Computed values

Q: What does r²SCAN give for C14 Laves phase ThTc2?
A: The calculated band gap is 0.0 eV.
As measured, ThTc2 (P63/mmc) has a band gap of 0 eV (C-14, a metal, no gap).

Task: estimate the HSEsol result for SrAg2Se2 (I4/mmm).
Answer: calculated least direct gap 1.38 eV, density 6.73 g/cm³ and energy above competing phases 78 meV/atom

Q: What does r²SCAN+rVV10 give for LiAu2P (I41/amd)?
A: The volume is 20 Å³/atom.

Task: estimate the r²SCAN result for AsSeS (P3121).
Answer: calculated band gap 2.0 eV